SevenNet-0+D3(BJ) (machine-learned potential) predicts that a neutral Mg vacancy (site 2 of 2) in Mg2CdSn3O6 (space group Cm) (48-atom cell, from the pure elements) has a formation energy of 4.68 eV.

HSE06 gives the neutral Ga self-interstitial in GaBPSb (space group No. 156) (36-atom host supercell, chemical potentials taken from the elemental phases) (remark: doubtful: it includes the strain energy of another functional's geometry) a formation energy of 4.20 eV.

LDA predicts that a neutral Li-on-K antisite defect in MgLiKO₂ (space group No. 12) (30-atom host supercell, chemical potentials taken from the elemental phases) (remark: doubtful: it includes the strain energy of another functional's geometry) has a formation energy of 0.07 eV.

PBEsol gives a neutral Sb-on-Rh antisite defect in RhVSb (space group No. 216) (24-atom host supercell, chemical potentials taken from the elemental phases) a formation energy of 4.93 eV.

r2SCAN+rVV10 gives a neutral interstitial Cu atom in SnPb₄S₅ (space group No. 12) (30-atom host supercell, chemical potentials taken from the elemental phases) a formation energy of 1.63 eV.

r²SCAN predicts that a neutral Si vacancy (site 2 of 3) in Si7C (space group I-42m) (32-atom cell, Si-rich) (remark: doubtful) has a formation energy of 3.53 eV.

r2SCAN+SOC predicts that a neutral Pt-on-W antisite defect (next to 4 Pt, 4 Ru and 4 W) in Pt₂Ru₃W₃ (space group No. 47) (32-atom host supercell, chemical potentials taken from the elemental phases) (remark: doubtful: it includes the strain energy of another functional's geometry) has a formation energy of -0.16 eV.

MACE-MPA-0 (machine-learned potential) gives the neutral Hf self-interstitial in HfBaS₃ (space group No. 63) (30-atom host supercell, chemical potentials taken from the elemental phases) a formation energy of -0.72 eV.

vdW-DF3-opt2 gives a neutral Br vacancy in Tl6SBr4 (space group P4/mnc) (44-atom cell, from the pure elements) (remark: doubtful: it includes the strain energy of another functional's geometry) a formation energy of 3.26 eV.

r²SCAN gives a neutral missing Ga atom (site 2 of 3) in ordered In₀.₂₅Ga₀.₇₅As (space group No. 156) (32-atom host supercell, chemical potentials taken from the elemental phases) (remark: doubtful) a formation energy of 3.55 eV.

SevenNet-l3i5 (machine-learned potential) predicts that a neutral missing Co atom (5-fold site) in Co₃CuY₂Ge₄ (space group No. 115) (30-atom host supercell, chemical potentials taken from the elemental phases) has a formation energy of 0.15 eV.

PET-OMAD-S (machine-learned potential) predicts that a neutral missing Rh atom in RhLaSr₂ (space group No. 8) (36-atom host supercell, chemical potentials taken from the elemental phases) has a formation energy of 0.87 eV.

HSE06 gives a neutral missing O atom (site 2 of 4) in TiLi₂Cs₂O₄ (space group No. 2) (36-atom host supercell, chemical potentials taken from the elemental phases) (remark: doubtful: it includes the strain energy of another functional's geometry) a formation energy of 5.82 eV.

r2SCAN+D3(BJ)-ATM gives a neutral missing O atom in InWBa₂O₆ (space group No. 225) (30-atom host supercell, chemical potentials taken from the elemental phases) (remark: doubtful: it includes the strain energy of another functional's geometry) a formation energy of 4.65 eV.

LDA predicts that a neutral missing Zr atom in SnCuZr (space group No. 186) (36-atom host supercell, chemical potentials taken from the elemental phases) (remark: doubtful: it includes the strain energy of another functional's geometry) has a formation energy of 1.98 eV.

PBEsol gives a neutral Se vacancy in Pd8Zn2Se (space group P4/mmm) (44-atom cell, from the pure elements) a formation energy of 2.76 eV.

optB88-vdW gives a neutral Ga-on-Zn antisite defect in GaZnCa₆ (space group No. 139) (32-atom host supercell, chemical potentials taken from the elemental phases) a formation energy of -0.31 eV.

r2SCAN+D3(BJ)-ATM+SOC gives a neutral Pt-on-Bi antisite defect in BiPtBa (space group No. 187) (24-atom host supercell, chemical potentials taken from the elemental phases) (remark: doubtful: it includes the strain energy of another functional's geometry) a formation energy of 1.16 eV.

SOGGA gives a neutral interstitial H atom in AgAuPt₂Sc₄ (space group No. 166) (32-atom host supercell, chemical potentials taken from the elemental phases) (remark: doubtful: it includes the strain energy of another functional's geometry) a formation energy of -0.25 eV.

PET-OMAD-S (machine-learned potential) predicts that a neutral Ta vacancy in Ca3ZrTa3N8 (space group R-3m) (30-atom cell, from the pure elements) has a formation energy of 9.94 eV.

LDA gives a neutral missing Se atom (next to 2 Ag and 1 Se) in AgCsSe₄ (space group No. 19) (24-atom host supercell, chemical potentials taken from the elemental phases) (remark: doubtful: it includes the strain energy of another functional's geometry) a formation energy of 0.97 eV.

mBEEF gives a neutral missing Al atom (site 3 of 5) in ordered AlP₀.₈Sb₀.₂ (space group No. 8) (50-atom host supercell, chemical potentials taken from the elemental phases) (remark: doubtful: it includes the strain energy of another functional's geometry) a formation energy of 3.68 eV.

PET-OMat-S (machine-learned potential) predicts that a neutral Mg-on-Co antisite (next to 6 Co, 3 Mg and 5 Ti) in MgTi3Co4 (space group R-3m) (32-atom cell, from the pure elements) has a formation energy of 1.75 eV.

PBEsol predicts that a neutral missing Sc atom (next to 12 Al, 1 Hf and 3 Sc) in Al₈HfSc₃ (space group No. 8) (36-atom host supercell, chemical potentials taken from the elemental phases) has a formation energy of 2.90 eV.

r2SCAN+D3(BJ)+SOC gives a neutral Pt vacancy (site 1 of 3) in Sr2Pt4AlGe3 (space group P-4m2) (30-atom cell, from the pure elements) (remark: doubtful: it includes the strain energy of another functional's geometry) a formation energy of 1.29 eV.

vdW-DF2 gives a neutral interstitial H atom in SnAlGa₅ (space group No. 123) (28-atom host supercell, chemical potentials taken from the elemental phases) (remark: doubtful: it includes the strain energy of another functional's geometry) a formation energy of 1.56 eV.

PBEsol gives a neutral interstitial C atom in Y₃MgSr₃S₈ (space group No. 166) (30-atom host supercell, chemical potentials taken from the elemental phases) a formation energy of 3.63 eV.

PET-OMAD-S (machine-learned potential) gives a neutral missing As atom (site 2 of 2) in Ga₅NAs₄ (space group No. 44) (30-atom host supercell, chemical potentials taken from the elemental phases) a formation energy of 2.18 eV.

HSE06 predicts that a neutral interstitial Ar atom in TaSe₄ (space group No. 15) (Se-rich case, periodic cell with 30 atoms) (remark: doubtful: it includes the strain energy of another functional's geometry) has a formation energy of 1.99 eV.

WC gives a neutral missing Ni atom (next to 3 Ga, 4 Ni, 3 Sc and 1 Ti) in Ga₂Ni₄TiSc (space group No. 187) (32-atom host supercell, chemical potentials taken from the elemental phases) (remark: doubtful: it includes the strain energy of another functional's geometry) a formation energy of 1.38 eV.

PET-MAD-S 1.6 (machine-learned potential) gives a neutral interstitial He atom in AlZn₄Pd₃La₂ (space group No. 115) (30-atom host supercell, chemical potentials taken from the elemental phases) a formation energy of 2.12 eV.

r²SCAN predicts that a neutral missing Au atom in AuLa₂Sb₄ (space group No. 115) (28-atom host supercell, chemical potentials taken from the elemental phases) has a formation energy of 1.15 eV.